With r2SCAN with a full core hole, we obtain for an O atom (neighbours Ga at 1.82 Å (which has 4 O), Zn at 1.89 Å (3 O), In at 2.23 Å (6 O); 2.67 Å from the defect) at an O vacancy (charge 0; the missing O was bonded to 1 Ga and 2 Zn; nearest metals Zn at 1.5 Å, Ga at 1.7 Å, Zn at 1.9 Å, Zn at 3.2 Å and Zn at 3.5 Å) in amorphous InGaZnO4 generated with a cooling rate of 3 K/ps (remark: such values missed their lab check; a learned potential made the glass) an O K-edge absorption onset shift relative to the same atom without the defect of -0.22 eV and an E_centroid(with defect) − E_centroid(without defect) for the same atom's O K-edge absorption of -0.05 eV.